First-principles data

[r²SCAN+rVV10] ZrCl4 adsorbed on F-terminated Si(111), with one F on each top Si atom, intact molecule, surface coverage 0.87 nm^-2 (remark: an idealized termination; at best metastable, as a reacted form is lower in r2SCAN+rVV10): shortest Zr_ads–F_surf bond distance = 2.86 Å, maximum adsorption-induced Zr–Cl bond length change = 0.009 Å